Within mBJ, Na2CaBe2F8 [R-3m] (remark: doubtful) is found to have a harmonic mean of the directional hole effective masses of 6.707 m_0.